Computed values

r²SCAN predicts that Ti substituting for Si at the coincidence interface of Si-terminated CoSi2(111) with Ti(0001) (most stable site, one solute atom per 0.86 nm², matched at 7:12 surface cells, rotated by 10.9°, Ti strained by -2.2% and -2.2%) (remark: an idealized interface, with no sites tried inside the Ti; the partner has distorted; the host has moments that may be an artifact; the interface was relaxed in a higher electronic state) has a nearest Co neighbour distance from the Ti solute of 2.35 Å, a nearest Si neighbour distance from the Ti solute of 2.58 Å, a Bader charge of the Ti solute of 1.43 e and a Voronoi volume of the Ti solute of 13.9 Å³.